[In(SO4)(H2O)5]⁺(aq), octahedral, singlet, ligand bound by 1 sulfuryl O; ligand, in any protonation state: sulfate by B3LYP-D4/C-PCM with 12 explicit outer waters → mean bond length from In to the ligand's sulfuryl O 2.162 Å, mean bond length from In to water 2.193 Å, number of hydrogen bonds donated to the outer waters 8, number of hydrogen bonds accepted from the outer waters 4